r2SCAN+rVV10 predicts that Cd₆SnSb [P4/mmm] (remark: doubtful) has a density of states within about 0.4 eV of the Fermi energy of 0.301 states/eV per atom.